Task: estimate the r2SCAN+rVV10 result for the band of the bend of OH bonded to Ta (mixed with the motion of the slab's own bonds; the 2nd highest in wavenumber of 3 such; 3 modes per cell) at the reacting site before the step Ta-O-H* + HfCl4 → Ta-O-HfCl3* + HCl (earlier: TaCl5 binds at O-H and loses Cl as HCl, then H2O replaces the grafted group's Cl with OH, releasing HCl (four times)) on α-cristobalite SiO₂(101) with a single-silanol density of 4.9 nm⁻² (1.6 nm² cell) (remark: such values missed their lab check in r2SCAN+rVV10; less sure, as it couples to atoms that were held).
Answer: harmonic vibrational frequency of the band's lowest mode 700 cm^-1, highest harmonic normal-mode frequency within the band 744 cm^-1, harmonic vibrational frequency for an electric field normal to the surface 715 cm^-1 and harmonic frequency for in-plane polarization 734 cm^-1